Calculated properties

- Fe2Pt3Al in Cmmm, (010) surface, 11.7 Å film: hybrid DFT (HSE06) theoretical VBM–CBM gap 0.0 eV